Pd3Ag [Cmmm], neutral Ag vacancy, 32-atom cell | HSE06 | density of states within about 0.4 eV of the Fermi level 0.761 states/eV per atom